Nb5Cr (space group Cmmm), neutral H interstitial, 24-atom cell
functional: r2SCAN+rVV10
density of states N(E) averaged over approximately E$_F$ ± 0.4 eV: 1.096 states/eV per atom

CoFePt$_2$ (space group Cm, no. 8), (010) surface, 8.0 Å slab
functional: r2SCAN
magnetization M: 1.49 μB/atom

ClInK$_6$Te$_4$ (space group P6$_3$mc, no. 186), substitutional Sb on the Te site (4-fold site), 1 out of 8
functional: r2SCAN+D3(BJ)-ATM
total magnetic moment per cell: 1 μ_B
largest atomic spin magnetic moment: 0.373 μ_B

Ge$_2$Hf$_2$Ru (space group P4/mbm, no. 127), neutral Hf-on-Ru antisite, supercell size: 30 atoms
functional: mBEEF
density of states N(E) averaged over approximately E$_F$ ± 0.4 eV: 0.462 states/eV per atom

BaPb$_2$S$_3$ (space group P$\bar{3}$m1, no. 164)
functional: r2SCAN
E$_f$: -1.26 eV/atom

BaSr$_2$Zn$_4$ (space group Immm, no. 71), (100) surface, 8.8 Å slab
functional: r2SCAN+SOC
work function φ: 2.76 eV

D03 Fe3Ga (space group Fm-3m), Cu substituting for Fe (next to 8 Fe), 1 in 24
functional: PBEsol
energy of substitution: 0.49 eV

Cu1 Mg1 O2 (space group Cmme), $\mathrm{Ag_{Cu}}$ defect, 1 of 8 replaced
functional: PBEsol
density of states N(E) averaged over approximately E$_F$ ± 0.4 eV: 0.273 states/eV per atom

P$_3$RbZn$_4$ (space group R$\bar{3}$m, no. 166), substitutional Sb on the P site (4-fold site), 1 out of 12
functional: PBEsol
energy of substitution: 0.97 eV

CaYAl2Si2 (space group C2/m)
functional: LDA
volume per atom: 19.9 Å³ per atom

Pt4SSe4Te3 (space group Pm), sheet, 1 layer
functional: HISS
remark: doubtful
conduction band minimum below the vacuum level: 4.25 eV

CaN$_2$Si (space group I$\bar{4}$2d, no. 122), substitutional Ge on the Si site, 1 out of 16
functional: PBEsol
energy of substitution: 2.47 eV